DFT results

According to r2SCAN meta-GGA, orthorhombic Zn4Mg (Cmcm, #63) has a bulk modulus of 71 GPa.

At the r2SCAN meta-GGA level, tetragonal AlNi7Si2 (I4/mmm, #139) shows an occupation n_3d per Ni atom of 8.9, a normalized first moment of the occupied Ni 3d projected density of states about EF of -2.17 eV, an occupation n_3p per Al atom of 2.5, a normalized first moment of the occupied Al 3p projected density of states about EF of -3.99 eV, an occupation n_3p per Si atom of 3.1 and a normalized first moment of the occupied Si 3p projected density of states about EF of -4.47 eV.

According to HSE06 hybrid DFT, tetragonal CrGaCoO4 (P4122, #91) has a size of the largest magnetic moment inside any cobalt atomic sphere of 2.52 Bohr magnetons and a size of the largest magnetic moment inside any chromium atomic sphere of 2.48 Bohr magnetons.

At the r2SCAN+U level, cubic Mn7CoLa8O24 (Pm-3m, #221) shows a magnetization M of 0.70 μB/atom.

At the r2SCAN meta-GGA level, monoclinic PdSr2TeO6 (C2/m, #12) shows an electron effective mass for density of states calculations of 5.9 m_e, an effective conduction band density of states (300 K) of 3.6e+20 cm^-3, a ΔE to next CB of 2.24 eV, a hole effective mass mp* of 3.1 m_e, a density of states effective mass of holes of 6.7 m_e and a valence-band effective DOS at 300 K of 4.3e+20 cm^-3.

According to r2SCAN meta-GGA, trigonal Cs2PoF6 (P-3m1, #164) has an electric field gradient Vzz at F of 7.42 ×10²¹ V/m² and an EFG asymmetry parameter η at the F site of 0.07.

At the r2SCAN+rVV10 shifted to the HSE06 gap level, LaCmO2Br2 (P4mm) shows a refractive index extrapolated to infinite wavelength of 2.09, an electronic dielectric constant of 4.37, a real part of the complex refractive index at 589 nm of 2.13, a Δn (long-wavelength limit) of 0.049, a birefringence at 589 nm of 0.052 and an Abbe number of 36.

According to r2SCAN meta-GGA, orthorhombic CrMo2 (Cmcm, #63) has a formation energy of 0.14 eV/atom.

According to r2SCAN+rVV10, monoclinic CuI2O6 (P21/m, #11) has an electron effective mass m* of 3.30 m_e.

At the r2SCAN meta-GGA level, Sr3IrIn3Ge2 (P-62m) shows a ⟨q_Bader⟩(Sr) of 1.32 e, a ⟨q_Bader⟩(Ir) of -1.54 e, a ⟨q_Bader⟩(In) of 0.09 e and a ⟨q_Bader⟩(Ge) of -1.35 e.

At the r2SCAN meta-GGA level, ZnTaNbO6 (P21212) shows a formation energy of -2.72 eV/atom.

According to r2SCAN+rVV10, triclinic C11H9ClN4OS2 (P-1, #2) has an occupation n_2p per N atom of 3.4, a DOS-weighted average of E − E_VBM over occupied N 2p states of -4.75 eV, an occupation n_3p per S atom of 3.8, a DOS-weighted average of E − E_VBM over occupied S 3p states of -3.60 eV, an occupation n_3p per Cl atom of 5.1 and a DOS-weighted average of E − E_VBM over occupied Cl 3p states of -3.46 eV.

At the r2SCAN meta-GGA level, Sc2PtAu (Pmc21) shows an interband ε2 at 3 eV of 11 and an interband ε2 at 5 eV of 8.7.

At the r2SCAN meta-GGA level, Lu2Mo4O15 (P21/c) shows a shear elastic modulus of 31.7 GPa, an E of 78.8 GPa, a negative ratio of transverse to axial strain of 0.24, a ρ_calc of 5.00 g/cm³, a bulk modulus (K) of 48.1 GPa and a universal anisotropy factor AU of 0.60.

According to r2SCAN meta-GGA, monoclinic Al4Au2Hf3 (C2/m, #12) has a ρλ along the worst axis of 27.0 ×10⁻¹⁶ Ω m².

At the r2SCAN meta-GGA level, YHfIr (Pnma) shows a CIE L* of 72, an a* (CIELAB colour) of 3, a CIELAB yellow-blue coordinate b* of 3 and a chroma C* of 5.